Computed values

When an anatase TiO₂/HfO₂ (100) superlattice (3 and 1 cation planes in turn, stress-free, space group P21/m, the ideal anatase cell's axes, single domain at 0 K and fixed strain) is calculated with PBEsol (remark: the same calculation in r2SCAN+rVV10 missed its lab check), the lowest principal static permittivity is 25.4, the middle principal static permittivity is 73.7 and the highest principal static permittivity is 94.2.
When a gain peak (mostly the antisymmetric deformation of CH3 bonded to N; the higher in wavenumber of 2 such) in the infrared difference spectrum (after less before, reacting groups only, field normal to the surface, 20 cm-1 line width) of the step Ti(NMe2)4 → Ti(NMe2)3* + NMe2* on clean (111) surface of iridium (lateral cell size 1.0 nm²) is calculated with r2SCAN+rVV10 (remark: such values missed their lab check in r2SCAN+rVV10; the product may have lower forms), the harmonic wavenumber is 1485 cm-1.
When AlSb (F-43m) at a substitutional Sn doping level of 2.7×10²⁰ cm⁻³ (Al-site dopant fraction x = 1.56%) (ordered neutral dopants, lattice constants fixed at pristine r2SCAN+rVV10 values) is calculated with r2SCAN (remark: not checked against measurements), the mean linear lattice strain if the cell were freed is 0.121 %, the linear lattice strain per dopant density is 4.53 Å³ and the theoretical change in the band gap from the dopants' lattice strain alone is 0.005 eV.
When a C atom (in C4H9Si; bonded to 3 H and Si) of reacted SiMe4 (split into C4H9Si (on Si) and 3 × H (on N)) on pristine β-Si₃N₄(0001) (surface coverage 0.67 nm⁻²) is calculated with PBEsol ΔSCF on r2SCAN+rVV10 geometries (remark: its lab check passed, but had no case like this; the surface is metastable, as it has a lower form; other products may be lower), the core-level C 1s binding energy (from the vacuum level of the adsorbate-free surface, calibrated to one measured line) is 289.92 eV.
When the dissociation of adsorbed AlH₃(N(CH₃)₃) into adsorbed AlH₃ and adsorbed N(CH₃)₃ on Mo(110) with 10.7 O nm⁻² preadsorbed (simulation cell of 1.12 nm² in the surface plane) is calculated with rev-vdW-DF2 (remark: this method missed its lab check on clean surfaces' barriers; the layer has a lower arrangement that the search missed; the layer rearranges into a higher form than its reference, and a lower one may exist; only an estimate, as no saddle converged; further bonds break past the saddle), the energy of the transition state relative to the gas-phase reactant is -1.46 eV.
When the aqueous conversion of [Co(C6H6NO6)(H2O)2]⁻ (distorted octahedral, quartet, ligand bound by 1 amine N and 3 carboxyl O) to [Co(C6H6NO6)(H2O)]⁻ (trigonal bipyramidal, quartet, ligand bound by 1 amine N and 3 carboxyl O) (balanced by liquid water; ligand, in any protonation state: nitrilotriacetate) is calculated with LC-ωPBE-D3(BJ)/SMD//B3LYP-D4 with no outer waters (remark: not checked against measurements), the standard Gibbs energy change at 25 °C is -13.1 kJ/mol.
When the reaction GeH3SiH3(g) + H* → GeH3* + SiH4(g) (exchange with a surface group; the molecule's Ge atom gives one of its own H atoms to the leaving group, and takes the surface's) at a surface Ge atom next to Si on H-saturated Si(001)-(2×1) surface (periodic cell with a 2.36 nm² cross section) is calculated with r2SCAN+rVV10 (remark: not checked against measurements), the activation barrier (from the adsorbed state) is 1.55 eV, the transition-state energy (relative to the separated reactants) is 1.20 eV, the reverse barrier (from the adsorbed products) is 1.82 eV and the overall barrier (largest rise from any state to a later one, desorption included) is 1.55 eV.
We ran transition-state theory on HSE06-D3(BJ)//r2SCAN+rVV10 with a CCSD(T) cluster correction on the etch step (*Si)(*SiH)2Si• + CH2F2(g) → (*Si)(*SiH)2SiF + CH2F(g) (the dangling bond taking F from CH2F2) on (110) surface of silicon with every outermost atom terminated by a single hydrogen atom (periodic slab with a lateral area of 1.25 nm²) (remark: this method missed its lab check on barriers; semilocal DFT tends to lower or remove radicals' barriers) and found that its log10 of the rate of crossing the barrier in s⁻¹ (from the gas at 1 Torr, per free site, 25 °C) is -18.5, its log10 of the rate of crossing the barrier in s⁻¹ (from the gas at 1 Torr, per free site, 250 °C) is -9.3, its log10 of the rate of crossing the barrier in s⁻¹ (from the gas at 1 Torr, per free site, 600 °C) is -4.1 and its log10 of the rate constant of crossing the barrier in s⁻¹ (from the adsorbed state, 25 °C) is -10.1.